orthorhombic RhCaO3 in Cmcm was studied in DFT (r2SCAN), where its elongation of the equilibrium shape equals 1.12, its flatness of the equilibrium shape equals 1.12, its share of the equilibrium shape on its main form of face equals 44 %, its mean surface energy of the equilibrium shape equals 1.30 J/m², its formation energy of a 5 nm particle equals -1.796 eV per atom and its sphericity of the equilibrium shape equals 0.88.
cubic SbTe in Fm-3m was studied in r2SCAN+rVV10 (remark: with most of the surface rearranged), where its elongation of the equilibrium shape equals 1, its flatness of the equilibrium shape equals 1, its mean surface energy of the equilibrium shape equals 0.197 J/m², its formation energy of a 5 nm particle equals 0.078 eV per atom and its sphericity of the equilibrium shape equals 0.96.
orthorhombic Pd3Ti2 in Cmcm was studied in DFT (r2SCAN), where its elongation of the equilibrium shape equals 1.05, its flatness of the equilibrium shape equals 1, its share of the equilibrium shape on its main form of face equals 27 %, its mean surface energy of the equilibrium shape equals 1.84 J/m², its formation energy of a 5 nm particle equals -0.390 eV per atom and its sphericity of the equilibrium shape equals 0.94.
Within DFT (r2SCAN), monoclinic Ag3O4 in P21/c is found to have an elongation of the equilibrium shape of 1.25, a flatness of the equilibrium shape of 1.19, a mean surface energy of the equilibrium shape of 0.817 J/m² and a formation energy of a 5 nm particle of -0.005 eV per atom.
Within r2SCAN+rVV10, orthorhombic AlCu2Tm6 in Immm is found to have an elongation of the equilibrium shape of 1.02, a flatness of the equilibrium shape of 1.01, a share of the equilibrium shape on its main form of face of 17 %, a mean surface energy of the equilibrium shape of 1.45 J/m², a formation energy of a 5 nm particle of 0.008 eV per atom and a sphericity of the equilibrium shape of 0.98.
Within r2SCAN+rVV10, tetragonal InSe in I4/mmm is found to have an elongation of the equilibrium shape of 1.49, a flatness of the equilibrium shape of 1, a share of the equilibrium shape on its main form of face of 38 %, a mean surface energy of the equilibrium shape of 0.42 J/m², a formation energy of a 5 nm particle of -0.533 eV per atom and a sphericity of the equilibrium shape of 0.93.
Within DFT (r2SCAN), orthorhombic PdNi4 in Immm is found to have an elongation of the equilibrium shape of 1.014, a flatness of the equilibrium shape of 1.02, a share of the equilibrium shape on its main form of face of 40 %, a mean surface energy of the equilibrium shape of 1.94 J/m², a formation energy of a 5 nm particle of 0.216 eV per atom and a sphericity of the equilibrium shape of 0.93.
tetragonal CdHg4Se5 in I-4m2 was studied in r2SCAN+rVV10, where its elongation of the equilibrium shape equals 1, its flatness of the equilibrium shape equals 1.318, its mean surface energy of the equilibrium shape equals 0.32 J/m², its formation energy of a 5 nm particle equals -0.250 eV per atom and its sphericity of the equilibrium shape equals 0.91.
hexagonal EuSrAs2 in P-62m was studied in r2SCAN+rVV10, where its elongation of the equilibrium shape equals 1, its flatness of the equilibrium shape equals 1.17, its mean surface energy of the equilibrium shape equals 0.809 J/m², its formation energy of a 5 nm particle equals -1.135 eV per atom and its sphericity of the equilibrium shape equals 0.93.
orthorhombic LuAsSe in Pnma was studied in DFT (r2SCAN), where its elongation of the equilibrium shape equals 1.01, its flatness of the equilibrium shape equals 1.73, its share of the equilibrium shape on its main form of face equals 43 %, its mean surface energy of the equilibrium shape equals 0.594 J/m², its formation energy of a 5 nm particle equals -1.421 eV per atom and its sphericity of the equilibrium shape equals 0.87.
Within r2SCAN+rVV10, orthorhombic Zn3Rh2Li in Cmmm is found to have an elongation of the equilibrium shape of 1.05, a flatness of the equilibrium shape of 1.218, a share of the equilibrium shape on its main form of face of 31 %, a mean surface energy of the equilibrium shape of 1.72 J/m², a formation energy of a 5 nm particle of -0.257 eV per atom and a sphericity of the equilibrium shape of 0.94.
monoclinic PdAgF4 in C2/m was studied in DFT (r2SCAN), where its elongation of the equilibrium shape equals 1.093, its flatness of the equilibrium shape equals 1.75, its share of the equilibrium shape on its main form of face equals 44 %, its mean surface energy of the equilibrium shape equals 0.31 J/m², its formation energy of a 5 nm particle equals -1.358 eV per atom and its sphericity of the equilibrium shape equals 0.83.
orthorhombic Sn3In3Tb2 in Pmmm was studied in r2SCAN+rVV10, where its elongation of the equilibrium shape equals 1.01, its flatness of the equilibrium shape equals 1.011, its mean surface energy of the equilibrium shape equals 0.74 J/m², its formation energy of a 5 nm particle equals -0.386 eV per atom and its sphericity of the equilibrium shape equals 0.91.
orthorhombic ZnIr3 in Imm2 was studied in DFT (r2SCAN), where its elongation of the equilibrium shape equals 1.02, its flatness of the equilibrium shape equals 1.05, its share of the equilibrium shape on its main form of face equals 25 %, its mean surface energy of the equilibrium shape equals 2.32 J/m², its formation energy of a 5 nm particle equals 0.139 eV per atom and its sphericity of the equilibrium shape equals 0.94.
Within r2SCAN+rVV10, orthorhombic Cd2RhTb in Cmcm is found to have an elongation of the equilibrium shape of 1.09, a flatness of the equilibrium shape of 1.04, a mean surface energy of the equilibrium shape of 1.30 J/m² and a formation energy of a 5 nm particle of -0.305 eV per atom.
Within r2SCAN+rVV10, Hg3TeSe2 in Cc is found to have an elongation of the equilibrium shape of 1.04, a flatness of the equilibrium shape of 1.01, a share of the equilibrium shape on its main form of face of 29 %, a mean surface energy of the equilibrium shape of 0.29 J/m², a formation energy of a 5 nm particle of -0.129 eV per atom and a sphericity of the equilibrium shape of 0.913.
Within DFT (r2SCAN), Mg14GaAl in P-6m2 is found to have an elongation of the equilibrium shape of 1, a flatness of the equilibrium shape of 1.11, a mean surface energy of the equilibrium shape of 0.67 J/m², a formation energy of a 5 nm particle of 0.112 eV per atom, a sphericity of the equilibrium shape of 0.93 and a share of the equilibrium shape on {0001} of 22.7 %.
1T'-TaTe2 in C2/m was studied in r2SCAN+D4, where its elongation of the equilibrium shape equals 1.04, its flatness of the equilibrium shape equals 2.53, its share of the equilibrium shape on its main form of face equals 50 %, its mean surface energy of the equilibrium shape equals 0.31 J/m², its formation energy of a 5 nm particle equals -0.350 eV per atom and its sphericity of the equilibrium shape equals 0.77.
Within DFT (r2SCAN), cubic Rh2Zr4N in Fd-3m is found to have an elongation of the equilibrium shape of 1, a flatness of the equilibrium shape of 1, a mean surface energy of the equilibrium shape of 2.08 J/m², a formation energy of a 5 nm particle of -0.839 eV per atom and a sphericity of the equilibrium shape of 0.99.
hexagonal SnAu2Nd in P63/mmc was studied in DFT (r2SCAN), where its elongation of the equilibrium shape equals 1, its flatness of the equilibrium shape equals 1.01, its mean surface energy of the equilibrium shape equals 0.97 J/m², its formation energy of a 5 nm particle equals -0.581 eV per atom, its sphericity of the equilibrium shape equals 0.96 and its share of the equilibrium shape on {0001} equals 2.8 %.
Within DFT (r2SCAN), Ruddlesden-Popper Cr2Sr3O7 (remark: with most of the surface rearranged) is found to have an elongation of the equilibrium shape of 1, a flatness of the equilibrium shape of 1.09, a share of the equilibrium shape on its main form of face of 39 %, a mean surface energy of the equilibrium shape of 0.79 J/m², a formation energy of a 5 nm particle of -2.674 eV per atom and a sphericity of the equilibrium shape of 0.89.
Within DFT (r2SCAN), orthorhombic Ti4SiC2 in Cmcm is found to have an elongation of the equilibrium shape of 1.1, a flatness of the equilibrium shape of 1.02, a share of the equilibrium shape on its main form of face of 52 %, a mean surface energy of the equilibrium shape of 2.174 J/m², a formation energy of a 5 nm particle of -0.646 eV per atom and a sphericity of the equilibrium shape of 0.89.
Within r2SCAN+rVV10, orthorhombic In2BaSb4 in Pnma is found to have an elongation of the equilibrium shape of 1.16, a flatness of the equilibrium shape of 1.14, a share of the equilibrium shape on its main form of face of 26 %, a mean surface energy of the equilibrium shape of 0.56 J/m², a formation energy of a 5 nm particle of -0.353 eV per atom and a sphericity of the equilibrium shape of 0.93.
Within r2SCAN+rVV10, orthorhombic In3Cd2Ba3 in Cmcm is found to have an elongation of the equilibrium shape of 1.11, a flatness of the equilibrium shape of 1.11, a share of the equilibrium shape on its main form of face of 22 %, a mean surface energy of the equilibrium shape of 0.64 J/m², a formation energy of a 5 nm particle of -0.335 eV per atom and a sphericity of the equilibrium shape of 0.93.